Calculated properties

| Compound | Space group | Functional | Result |
|---|---|---|---|
| CaNi9Sn2 | P4/mbm | r2SCAN | average partial charge on calcium by Bader partitioning 1.37 e; average partial charge on nickel by Bader partitioning -0.23 e; average partial charge on tin by Bader partitioning 0.35 e |
| zinc-blende beryllium polonide | - | r2SCAN | average partial charge on beryllium by Bader partitioning 1.47 e; average partial charge on polonium by Bader partitioning -1.47 e |
| orthorhombic ZnAg14Sb | Amm2 | r2SCAN | average partial charge on silver by Bader partitioning -0.02 e; average partial charge on zinc by Bader partitioning 0.28 e; average partial charge on antimony by Bader partitioning 0.02 e |
| tetragonal Ag4Mg3Sc | P4/mmm | r2SCAN | average partial charge on scandium by Bader partitioning 1.56 e; average partial charge on magnesium by Bader partitioning 1.55 e; average partial charge on silver by Bader partitioning -1.55 e |
| BaCa | P4/nmm | r2SCAN | average partial charge on barium by Bader partitioning 0.37 e; average partial charge on calcium by Bader partitioning -0.37 e |
| RhPdCu | P4/nmm | r2SCAN | average partial charge on rhodium by Bader partitioning -0.08 e; average partial charge on palladium by Bader partitioning -0.14 e; average partial charge on copper by Bader partitioning 0.22 e |
| rhombohedral Ir3YSi7 | R-3c | r2SCAN | average partial charge on yttrium by Bader partitioning 1.84 e; average partial charge on iridium by Bader partitioning -1.86 e; average partial charge on silicon by Bader partitioning 0.54 e |
| trigonal CaBaN | P3m1 | r²SCAN+rVV10 | average partial charge on barium by Bader partitioning 1.03 e; average partial charge on calcium by Bader partitioning 0.91 e; average partial charge on nitrogen by Bader partitioning -1.94 e |
| ScZr2NiIr2Al3 | Amm2 | r2SCAN | average partial charge on scandium by Bader partitioning 1.60 e; average partial charge on zirconium by Bader partitioning 1.64 e; average partial charge on nickel by Bader partitioning -3.01 e; average partial charge on iridium by Bader partitioning -2.95 e; average partial charge on aluminum by Bader partitioning 1.34 e |
| Ba6GaSi2 | Immm | r2SCAN | average partial charge on barium by Bader partitioning 0.90 e; average partial charge on gallium by Bader partitioning -1.96 e; average partial charge on silicon by Bader partitioning -1.62 e |
| rhombohedral Zr2CTe | R3m | r2SCAN | average partial charge on zirconium by Bader partitioning 1.66 e; average partial charge on carbon by Bader partitioning -2.20 e; average partial charge on tellurium by Bader partitioning -1.12 e |
| CrMnB2 | Amm2 | r2SCAN | average partial charge on chromium by Bader partitioning 0.86 e; average partial charge on manganese by Bader partitioning 0.70 e; average partial charge on boron by Bader partitioning -0.78 e |
| orthorhombic Ta2S | Pbcm | r2SCAN | average partial charge on tantalum by Bader partitioning 0.61 e; average partial charge on sulfur by Bader partitioning -1.22 e |
| SbO(PO4) | C2/c | r2SCAN | average partial charge on antimony by Bader partitioning 3.24 e; average partial charge on phosphorus by Bader partitioning 3.91 e; average partial charge on oxygen by Bader partitioning -1.43 e |
| orthorhombic IrMg2Y | Cmcm | r2SCAN | average partial charge on yttrium by Bader partitioning 1.52 e; average partial charge on magnesium by Bader partitioning 1.22 e; average partial charge on iridium by Bader partitioning -3.95 e |
| tetragonal Sn6Au4Sr | I-42m | r2SCAN | average partial charge on strontium by Bader partitioning 1.46 e; average partial charge on gold by Bader partitioning -0.98 e; average partial charge on tin by Bader partitioning 0.41 e |